DFT results

## orthorhombic SrSn(111) contact to cubic SrS(100)
r²SCAN+rVV10 with HSE06 band edges results
remark: this method failed a lab check: a barrier's change between two metals on one substrate
barrier height ΦBn: 0.707 eV
barrier height ΦBp: 2.71 eV

## cubic MgSe₂(100)/monoclinic TaON(111̄) interface
r²SCAN+rVV10 results
work of separation W_sep: 0.621 J/m²
smallest cross-interface atomic separation: 2.12 angstrom
interfacial dipole: 0.155 eV

## I41/amd Mg2NF(001) on F-43m GaAs(100), fit 2
r²SCAN+rVV10 with HSE06 band edges results
valence band offset ΔEv (positive if lower in GaAs): -1.92 eV
conduction band offset ΔEc (positive if lower in GaAs): 0.442 eV

## F-43m HoNiSb(100) on Pm-3m BaSnO3(100)
r²SCAN+rVV10 with HSE06 band edges results
remark: 4f levels left out
valence band offset ΔEv (positive if lower in BaSnO₃): 3.38 eV
conduction band offset ΔEc (positive if lower in BaSnO₃): 1.21 eV

## monoclinic Ni₃Sn₄(001)/cubic Co₂MnSn(110) interface
r²SCAN+rVV10 results
work of separation W_sep: 2.46 J/m²
smallest cross-interface atomic separation: 2.56 angstrom
V_CPD: -0.145 eV

## Fd-3m ScNi2(110) on F-43m ZnS(110)
r²SCAN+rVV10 results
smallest cross-interface atomic separation: 2.17 angstrom
interfacial dipole: -0.436 eV

## tetragonal Ba₂PbO₄(001)/cubic Ge(100) interface
r²SCAN+rVV10 results
work of separation W_sep: 1.34 J/m²
smallest cross-interface atomic separation: 1.78 angstrom
interfacial dipole: -2.20 eV

## ScCu₂Al (Fm3̄m), (110) facet
r2SCAN results
work function φ: 3.8 eV

## cubic ZnS(110) on a tetragonal AgAlS₂(110) substrate
r²SCAN+rVV10 with HSE06 band edges results
valence band offset ΔEv (positive if lower in AgAlS₂): -0.440 eV
conduction band offset ΔEc (positive if lower in AgAlS₂): -0.228 eV

## rock salt lanthanum monoxide (Fm3̄m)
r2SCAN results
G-modulus: 66 GPa
E-modulus: 170 GPa

## Pm-3m ErMg(100) on Pmn21 Cu2HgSiS4(010)
r²SCAN+rVV10 results
smallest cross-interface atomic separation: 2.44 angstrom
interfacial dipole: -1.74 eV

## tetragonal AlInP₂(001) [zincblende (100)] on an orthorhombic Ca₃Ti₂O₇(100) substrate
r²SCAN+rVV10 with HSE06 band edges results
valence band offset ΔEv (positive if lower in Ca₃Ti₂O₇): 2.45 eV
conduction band offset ΔEc (positive if lower in Ca₃Ti₂O₇): 0.609 eV

## monoclinic CaAl₄O₇(100) on a cubic GaAs(100) substrate
r²SCAN+rVV10 with HSE06 band edges results
valence band offset ΔEv (positive if lower in GaAs): -3.19 eV
conduction band offset ΔEc (positive if lower in GaAs): 1.39 eV

## Mg2TeSe (R3m)
HSE06 with spin-orbit coupling where it matters, over all directions results
average electron effective mass: 0.22 m₀

## tetragonal Sn(101)/cubic Nb₃Te(110) interface
r²SCAN+rVV10 results
work of separation W_sep: 3.49 J/m²
smallest cross-interface atomic separation: 2.83 angstrom
V_CPD: 0.612 eV

## tetragonal Rb₂HgO₂(101) on an orthorhombic CsS(101) substrate
r²SCAN+rVV10 with HSE06 band edges results
valence band offset ΔEv (positive if lower in CsS): -0.949 eV
conduction band offset ΔEc (positive if lower in CsS): -0.259 eV